DFT results

Task: estimate the r2SCAN+SOC result for Cs2CaZn2S4 (space group C2/m).
Answer: ΔH_f -1.49 eV/atom

Q: What does PBEsol give for RuNi5 (001) (space group Pmmn, orthorhombic) (10.0 Å thick)?
A: The net magnetization is 0.67 μ_B/atom.